crystal	case	method	remark	ruthenium 3d5/2 core-electron binding energy shift (ΔCEBE) from the same level in the substrate [eV]	ΔBE_initial(Ru 3d5/2) vs. substrate peak [eV]	final-state (screening) contribution to the Ru 3d5/2 binding energy shift from the substrate line [eV]
RuAl(110) (clean surface)	surface Ru atom (bonded to H, 6 Al and 4 Ru, and to C of the adsorbate; 0.1 Å above the adsorbate-free surface's top heavy atom; one of 2 alike) beside reacted GaEt3 (split into C2H5Ga (on Al and Ru) and 2 × C2H5 (on Ru)), surface coverage 1.00 nm⁻²	r²SCAN ΔSCF on r²SCAN+rVV10 geometries	its lab check passed, but had no case like this; other products may be lower	0.07	0.09	-0.02